DFT results

compound  case  method  remark  adsorption energy before reaction (negative if bound) [eV]  reaction energy (from the separated reactants to the product) [eV]
(2×1)-reconstructed Si(100) surface with each dimer atom capped by a single H  etch step (*O)2(*SiH)SiH + HCl(g) → (*O)(*SiH)SiHCl + *OH (HCl breaking the Si-O back bond; O inserted in two of its back bonds), 1.18 nm² surface cell  r²SCAN+rVV10  not checked against measurements  -0.28  -0.18